{"compound": "tetragonal Al2VGe (111) surface", "space_group": "I4/mmm", "method": "r²SCAN", "γ_surf [J/m2]": 1.21}
{"compound": "orthorhombic Be3Se2S", "space_group": "Imm2", "method": "r²SCAN", "r2SCAN electronic dielectric constant": 5.39}
{"compound": "monoclinic SnMgPb2Ca2Te6", "space_group": "C2/m", "method": "r2SCAN+rVV10", "atomic volume [A^3/atom]": 32.1}
{"compound": "tetragonal ZnTi2Sb3", "space_group": "P42/nmc", "method": "r²SCAN", "heat of formation [eV/atom]": -0.37}
{"compound": "triclinic Zn8Ir8Os8V2Ta6H", "space_group": "P1", "system": "spin-restricted", "method": "r²SCAN", "atomic volume [A^3/atom]": 14.2}
{"compound": "monoclinic PdCd15Te15", "space_group": "Pc", "method": "r²SCAN", "mass density [g cm⁻³]": 5.78, "signed distance to the hull of all other phases (positive above) [meV/atom]": 33, "cohesive energy per atom [eV/atom]": 2.28}
{"compound": "orthorhombic Sc2Ba2O5", "space_group": "Ima2", "method": "PBE0", "atomic volume [A^3/atom]": 16.2}
{"compound": "tetragonal ThPb2O4", "space_group": "P4/nmm", "method": "r2SCAN+U", "heat of formation [eV/atom]": -2.58}